(11-20) La4Ge3S12 surface in #161, top layer S (out of LaS2), then LaS (out of LaS2) and GeS by r2SCAN → surface energy per unit area 0.49 J/m^2